Calculated properties

Hf3CrN4 [C2/m] / MACE-MPA-0 (machine-learned potential) / average volume per atom 11.0 A^3/atom